DFT results

TaNbC (P3m1), +1.5% biaxial strain in the (11-20) plane by PBEsol → a-axis length 3.129 Å, length of lattice vector c 5.008 Å, ρ_calc 11.32 g/cm^3, mean distance to the closest neighbouring atom 2.179 Å, smallest first-neighbour distance of tantalum 2.176 Å, longest Ta bond length in the first coordination shell 2.200 Å
MgCdZnO3 (P3m1), (11-20) in-plane biaxial strain of +2%, no out-of-plane cell relaxation by HSE06@PBE → calculated minimum direct band gap 2.468 eV
CaAl2ZrO6 (P4/mmm) by PBEsol → reciprocal of the direction-averaged inverse hole effective mass 0.761 mₑ, G_H 140.5 GPa, E_Hill 344.0 GPa, C11 399.5 GPa, C12 118.5 GPa
Al6P5As (P3m1), +2% biaxial strain in the (0001) plane, other dimensions held by CHGNet 0.3.0 (machine-learned potential) → energy relative to the unstrained structure 8.388 meV/atom, avg. in-plane stress (+ = tension) 2.980 GPa